First-principles data

Formula, Case, Method, Remark, Result
"NiCp2 adsorbed on Si(100)-(2×1), with one H on each dimer atom", "coverage 0.85 per nm², intact", rev-vdW-DF2//r²SCAN+rVV10, "not checked against measurements; at best metastable, as a reacted form is lower in r2SCAN+rVV10", adsorption energy (negative if bound) -0.48 eV
HfF4 adsorbed on amorphous SiO2 with 4.1 Si-CH3 per nm², "coverage 0.69 per nm², intact", RPBE-D3//r²SCAN+rVV10, "not checked against measurements; one small patch, and a learned potential made the glass", adsorption energy (negative if bound) -0.48 eV
SiH4(ads) on Cl-precovered Ru(0001) with an Cl areal density of 6.9 × 10^14 cm⁻², in-plane cell area 1.02 nm², rev-vdW-DF2, this method missed its lab check on clean surfaces; it may split as it lands, adsorption energy (negative if bound) -1.11 eV
H2S on non-crystalline Si3N4 with surface densities of 4.3 NH2 and 4.3 NH per nm², "molecular adsorption, coverage 0.86 nm⁻²", RPBE-D3//r²SCAN+rVV10, "not checked against measurements; one small patch, and a learned potential made the glass; the surface is metastable, as it has a lower form", adsorption energy (negative if bound) -0.54 eV
Si(CH3)3(OC(CH3)(CHC(CH3)(O))) adsorbed on Mo(110), -, rev-vdW-DF2, this method missed its lab check, "adsorption energy (negative if bound) -3.37 eV; formation energy (against CH4(g), H2O(g), SiH4(g) and H2(g)) 2.33 eV"
"Ti(OtBu)4 adsorbed on hydroxylated α-Al2O3(0001), with 15.3 bridging OH per nm²", "molecular adsorption, coverage 0.73 nm⁻²", ωB97M-V//r²SCAN+rVV10, not checked against measurements, adsorption energy (negative if bound) -1.20 eV
benzene adsorbed on amorphous HfO2 with 6.7 OH per nm², "molecular adsorption, coverage 0.84 nm⁻²", ωB97M-V//r²SCAN+rVV10, "not checked against measurements; one small patch, and a learned potential made the glass", adsorption energy (negative if bound) -0.77 eV
"BCl3/NH-terminated TiN(111), NH filling the next N layer", "molecular adsorption, coverage 1.08 nm⁻²", RPA@PBEsol//r²SCAN+rVV10, not checked against measurements; an idealized termination, adsorption energy (negative if bound) -0.81 eV